Computed values

According to rev-vdW-DF2, the elementary step CH3CCHC(C)O* + * → CH3CCHCC* + O* on Mo(321) (remark: this method missed its lab check) has a forward activation barrier from the adsorbed reactant of 0.58 eV.
According to RPBE//rev-vdW-DF2, SiClF* dissociation to SiCl* + F* on the CoSi(100) surface exposing both Co and Si has a forward activation barrier from the adsorbed reactant of 0.60 eV.
At the rev-vdW-DF2 level, the elementary step CHCHCHCHCH* + * → CHCHCHCHC* + H* on Ru(10-11) (remark: this method missed its lab check) shows a forward activation barrier from the adsorbed reactant of 0.24 eV.
According to r²SCAN+rVV10//rev-vdW-DF2, the reaction IrO(EtCp)* → IrO* + (EtCp)* on Ir(111) (remark: the same calculation in rev-vdW-DF2 missed its lab check; a much lower path may exist; DFT didn't follow the whole path) has a forward activation barrier from the adsorbed reactant of 1.07 eV.
At the RPBE//rev-vdW-DF2 level, the reaction Si2H6* → 2 SiH3* on Si-terminated MnP-type RhSi(011) (axes b < a < c) (remark: the barrier may be far too high, as the path may not begin at the reactant's lowest pose; only an estimate, as no saddle converged) shows a forward activation barrier from the adsorbed reactant of 0.61 eV and a transition-state energy referenced to the vapor-phase reactant of 0.70 eV.
According to r²SCAN+rVV10//rev-vdW-DF2, RhH(PF3)4(ads) → RhH(PF3)3(ads) + PF3(ads) on P-covered Rh(111), initial P coverage 5.1 atoms nm⁻² (1.57 nm² of surface per periodic cell) (remark: the same calculation in rev-vdW-DF2 missed its lab check on clean surfaces' barriers; the slab's lower magnetic state isn't used) has a forward activation barrier from the adsorbed reactant of 1.07 eV and a transition-state energy referenced to the vapor-phase reactant of 0.35 eV.
At the optB88-vdW//rev-vdW-DF2 level, the reaction AlH3(N(CH3)3)* → AlH2(N(CH3)3)* + H* on Al-terminated θ-CuAl2(001) precovered with 8.2 Cl per nm² (1.46 nm² of surface per periodic cell) (remark: the same calculation in rev-vdW-DF2 missed its lab check on clean surfaces' barriers; the surface itself rearranges; the saddle has no imaginary mode on a rigid slab; the layer rearranges into a higher form than its reference, and a lower one may exist) shows a forward activation barrier from the adsorbed reactant of 0.56 eV.
According to rev-vdW-DF2, splitting of chemisorbed CH2NH into adsorbed CHNH and a hydrogen adatom on Si-terminated MoSi2(112) with the tetragonal structure (remark: this method missed its lab check) has a forward activation barrier from the adsorbed reactant of 1.14 eV and a transition-state energy referenced to the vapor-phase reactant of -0.62 eV.